r²SCAN+rVV10 gives ScNi2Zn (Immm) an average volume per atom of 13.2 Å³/atom.